Simulation summary

compound & symmetry & system & functional & remark & result \\
\hline
pyrochlore calcium pyrotantalate & - & Re_Ca center, 1 of 8 replaced & hybrid DFT (HSE06) & - & computed widest gap near the Fermi level 1.655 eV; computed gap between filled and empty levels 1.655 eV; net spin moment of the cell 5 μB; largest spin moment on one atom 2.748 μB \\
MgYNiCu & F-43m & neutral Cu vacancy, 32-atom cell, from the pure elements & hybrid DFT (HSE06) & doubtful: it includes the strain energy of another functional's geometry & defect formation energy 0.18 eV \\
Y4ScAu5 & #123 & - & r²SCAN+SOC & doubtful: it includes the strain energy of another functional's geometry & energy of formation -0.95 eV per atom \\
GdGa2 & #191 & (10-11)-oriented surface, thickness t = 10.8 Å & DFT-PBEsol & - & density of states within about 0.2 eV of the Fermi level 0.558 states/eV per atom; spin polarisation near the Fermi level -11.39 %; largest spin moment on one atom 7.043 μB \\
Ca2Rh4AlSi3 & P-4m2 & neutral Al vacancy, 40-atom cell, from the pure elements & rev-vdW-DF2 & doubtful: it includes the strain energy of another functional's geometry & defect formation energy 1.31 eV \\
Rh3Co4 & #139 & Ni_Co center (site 2 of 2), 1 of 20 replaced & DFT (r2SCAN) & - & density of states within about 0.4 eV of the Fermi level 1.053 states/eV per atom; spin polarisation near the Fermi level -40.80 %; net spin moment of the cell 47.71 μB; largest spin moment on one atom 2.010 μB \\
VWRh6 & #187 & - & GAM & - & density of states within about 0.4 eV of the Fermi level 0.765 states/eV per atom \\
BaCuCrTe3 & #11 & (010)-oriented surface, thickness t = 10.5 Å & MACE-MPA-0 (machine-learned potential) & - & surface energy 0.44 J/m² \\
FeAlGe & #129 & - & AM05 & doubtful: it includes the strain energy of another functional's geometry & energy of formation -0.26 eV per atom \\
BaPd2AsBi & #69 & - & DFT-PBEsol & doubtful: it relaxed to a cell whose proportions differ from the given one's by over 8% & density of states within about 0.4 eV of the Fermi level 0.450 states/eV per atom \\
Na2Cu2ZrS4 & C2/m & (010) surface, 5.5 Å film & DFT (r2SCAN) & - & computed smallest direct gap 0.810 eV \\
Ru3Ir2NiAl2 & #123 & - & SevenNet-0 (machine-learned potential) & - & volume 13.7 Å³ per atom \\
Nb3Ir & #223 & - & HISS & - & density of states within about 0.4 eV of the Fermi level 0.444 states/eV per atom \\
MoPt2Si3 & #26 & W_Mo center, 1 of 4 replaced & MACE-MPA-0 (machine-learned potential) & - & substitution energy 0.62 eV \\
ZrNb2N & #129 & (100)-oriented surface, thickness t = 9.8 Å & hybrid DFT (HSE06) & - & work function 3.30 eV \\
Mg2HgZn2Se5 & #8 & neutral V_Se center (next to 3 Hg and 1 Mg), pure-element reservoirs, 30-atom supercell & SOGGA & doubtful: it includes the strain energy of another functional's geometry & defect formation energy 1.83 eV \\
InSnO3 & #162 & - & MACE-MPA-0 (machine-learned potential) & - & volume 17.9 Å³ per atom \\
InGa4P2Sb3 & #160 & - & MACE-MPA-0 (machine-learned potential) & - & bulk modulus 55 GPa \\
KInS & #63 & (001)-oriented surface, thickness t = 15.0 Å & TM & - & electron affinity 2.85 eV \\
Hf4ZrCo5 & #123 & (101)-oriented surface, thickness t = 9.2 Å & hybrid DFT (HSE06) & - & computed band gap 0.00 eV \\
Co6AlGe & #123 & neutral Al_Ge center, pure-element reservoirs, 32-atom supercell & DFT-PBEsol & - & defect formation energy -0.56 eV \\
Sc2HfIn3 & #123 & - & rev-vdW-DF2 & - & computed band gap 0.00 eV \\
Cd3SnSe4 & #123 & neutral Se_Cd center (site 1 of 2), pure-element reservoirs, 32-atom supercell & DFT (r2SCAN) & - & defect formation energy 2.22 eV \\
FeCoPt2 & #47 & (110)-oriented surface, thickness t = 8.7 Å & DFT-PBEsol & - & mean distance to the nearest neighbour 2.564 Å; distance between the film's outermost nuclei 6.462 Å; shortest distance between two atoms 2.506 Å \\